Simulation summary

r2SCAN+rVV10 predicts that a neutral oxygen interstitial defect in cubic Fe4RhPt (F-43m, #216) (24-atom simulation cell) has an electronic DOS in a window of about ±0.4 eV centered on the Fermi energy of 0.597 states/eV per atom, a spin polarization around the Fermi energy of -42.77 %, a M_tot per cell of 50.21 μ_B and a largest on-site spin moment of 3.024 μ_B. r2SCAN+D3(BJ) gives hexagonal W2N3 a formation enthalpy of -0.21 eV atom⁻¹. SevenNet-0 (machine-learned potential) gives orthorhombic RuNiPt4 (Amm2, #38) a formation enthalpy of 0.02 eV atom⁻¹. DFT-r2SCAN gives a nitrogen atom occupying a boron lattice site in tetragonal Co2B (I4/mcm, #140) (1/8 substitution) an electronic DOS in a window of about ±0.4 eV centered on the Fermi energy of 0.677 states/eV per atom, a spin polarization around the Fermi energy of -56.00 %, a M_tot per cell of 21.33 μ_B and a largest on-site spin moment of 1.558 μ_B.